Simulation summary

Calculations on face-centered cubic rhodium metal with PW91 yield a density of electronic states g(E) within roughly 0.4 eV on either side of the Fermi level of 1.467 states/eV per atom.
Calculations on KLaHf<sub>2</sub>O<sub>6</sub> (space group P4/mmm) with MACE-MPA-0+D3(BJ) (machine-learned potential) yield an E<sub>form</sub> of -3.54 eV/atom.
Calculations on CoIr (space group P-3m1) (2/2 superlattice) with PBEsol yield a density of electronic states g(E) within roughly 0.4 eV on either side of the Fermi level of 1.105 states/eV per atom, a spin polarisation near the Fermi level of -4.36 %, a maximum spin magnetic moment on a single atom of 1.586 μ_B, an unscreened plasma energy averaged over polarisation directions of 6.283 eV, an ω<sub>p</sub> (basal plane) of 6.591 eV and an ω<sub>p</sub> ∥ c of 5.616 eV.
With PBE+D3(BJ), we obtain for a 2D sheet of cadmium(II) fluoride an ionization potential of 8.79 eV.
Calculations on Al<sub>6</sub>SnAu (space group P4/mmm) (1/1 superlattice) with PET-OMat-S (machine-learned potential) yield an E<sub>form</sub> of 0.01 eV/atom.
Calculations on V<sub>2</sub>TaNbO<sub>8</sub> (space group P-4m2) (2/2 superlattice) with r2SCAN (remark: doubtful: it includes the strain energy of another functional's geometry) yield an E<sub>form</sub> of -2.86 eV/atom.
Calculations on a 2D sheet of PbHgTe<sub>2</sub> (2L, parallel orientation, Te eclipsing Te) with r²SCAN+rVV10 (remark: doubtful) yield an electron affinity χ of 4.71 eV.
With LDA, we obtain for beta-W-type Nb<sub>3</sub>In (remark: doubtful: it includes the strain energy of another functional's geometry) an E<sub>form</sub> of -0.01 eV/atom.
Calculations on MgPtTlSi (space group P6<sub>3</sub>mc) with PBE yield a cell volume per atom of 23.2 Å³/atom.
Calculations on PdNiGe<sub>2</sub> (space group Pmc2<sub>1</sub>) with PBEsol yield an a-axis lattice constant of 3.457 Å, a unit cell dimension b of 6.009 Å, a lattice parameter c of 5.565 Å, a ρ of 8.916 g/cc, an average nearest-neighbor distance of 2.392 Å and a mean interatomic distance between nickel and its 6 nearest neighbouring atoms of 2.419 Å.
With AM05, we obtain for Zr2TaNbN4 (space group P21/m) (2 + 2 superlattice) a density of electronic states g(E) within roughly 0.4 eV on either side of the Fermi level of 0.337 states/eV per atom.
With optB88-vdW, we obtain for Pb2Sn2S2TeSe (space group Pm) (1 + 1 superlattice) an E<sub>form</sub> of -0.54 eV/atom.
Calculations on PtPdSiGe (space group Pmc2<sub>1</sub>) (1/1 superlattice) with PBE yield a ρ of 10.45 g/cc, an average nearest-neighbor distance of 2.483 Å, an a-axis lattice constant of 3.620 Å, a unit cell dimension b of 6.183 Å, a lattice parameter c of 5.711 Å and a mean interatomic distance between silicon and its 8 nearest neighbouring atoms of 2.666 Å.
Calculations on a 2D sheet of BiSbS<sub>3</sub> with r²SCAN+D3(BJ) (remark: doubtful) yield an electron affinity χ of 5.18 eV.
Calculations on Cd<sub>2</sub>SiGeN<sub>4</sub> (space group P3m1) (1/1 superlattice) with PBEsol yield an arithmetic mean of the Voigt and Reuss shear moduli of 55.65 GPa, a VRH Young's modulus of 147.3 GPa, a C<sub>11</sub> of 194.6 GPa, a C<sub>12</sub> of 95.58 GPa, a C<sub>13</sub> of 87.38 GPa and a C<sub>33</sub> of 354.0 GPa.
With PET-OMAD-S+D3(BJ) (machine-learned potential), we obtain for a 2D sheet of ordered InSe<sub>0.5</sub>S<sub>0.5</sub> (bilayer, parallel stacking, S over Se) a bilayer E<sub>bind</sub> per unit area of 0.300 J/m².